* the reaction Hf(N(CH3)2)Cp(NH)* → Hf(HN(CH3)2)CpN* on Hf/N-terminated HfN(100): harmonic transition-state theory on rev-vdW-DF2 (remark: this method missed its lab check on barriers) log₁₀ of the forward rate constant kf (s⁻¹) at 200 °C -15.0, log₁₀ of the forward rate constant kf (s⁻¹) at 300 °C -10.0, log₁₀ of the forward rate constant kf (s⁻¹) at 400 °C -6.4, log10 of the reverse rate constant in s⁻¹ at 300 °C 8.3
* reaction Rh(EtCp)(cod)* → Rh(EtCp)* + cod* on Rh(211) precovered with 7.9 O per nm², 1.78 nm² cell, cod: 1,5-cyclooctadiene: harmonic transition-state theory on rev-vdW-DF2 (remark: this method missed its lab check on clean surfaces' barriers; the layer rearranges into a higher form than its reference, and a lower one may exist; DFT didn't follow the whole path; may be too fast, as any rise to the separated fragments isn't counted) log₁₀ of the forward rate constant kf (s⁻¹) at 200 °C -3.7, log₁₀ of the forward rate constant kf (s⁻¹) at 300 °C -0.6, log₁₀ of the forward rate constant kf (s⁻¹) at 400 °C 1.6, log10 of the reactive sticking probability at 300 °C, assuming no blocking by the layer -5.8
* decomposition of surface-bound CCHCHCHCHC to surface-bound CCHCHCHCC and hydrogen adatom on Ir(100): harmonic transition-state theory on r2SCAN+rVV10//rev-vdW-DF2 (remark: the same calculation in rev-vdW-DF2 missed its lab check on barriers) log₁₀ of the forward rate constant kf (s⁻¹) at 200 °C 9.6, log₁₀ of the forward rate constant kf (s⁻¹) at 300 °C 10.2, log₁₀ of the forward rate constant kf (s⁻¹) at 400 °C 10.6, log10 of the reverse rate constant in s⁻¹ at 300 °C, per site at unit coverages 4.9
* the reaction Al(CH3)3I* → Al(CH3)2I* + CH3* on Al/Cu-terminated θ-CuAl2(101): harmonic transition-state theory on RPBE//rev-vdW-DF2 log₁₀ of the forward rate constant kf (s⁻¹) at 200 °C 5.3, log₁₀ of the forward rate constant kf (s⁻¹) at 300 °C 6.6, log₁₀ of the forward rate constant kf (s⁻¹) at 400 °C 7.5